Calculations on NiAs-type CrSb (P63/mmc) (ε_biax = +3.6% in the (10-10) plane, all other strains zero) with SCAN yield a density of states within about 0.2 eV of the Fermi level of 0.467 states/eV per atom, a mean Fermi velocity of 4.514 10⁵ m/s, a spin polarisation near the Fermi level of 73.67 % and a largest spin moment on one atom of 3.296 μB. Measurements on unstrained CrSb (P63/mmc) find an ordered moment of 2.7 μB (for Cr, 298 K, neutron diffraction).